MgZn$_2$O$_3$ (space group #71)
functional: r2SCAN meta-GGA
V/N: 9.6 Å^3/atom